Computed values

When a pair of substitutional Mn and Si atoms on the Cu sublattice of Cu [Fm-3m, No. 225] (3.59 Å pair in a 108-site cell, parent sites 3.57 Å apart, 4 host atoms common to both first shells) is calculated with r2SCAN, the shortest Si-Cu distance is 2.52 Å and the displacement of Si off the lattice site is 0.01 Å.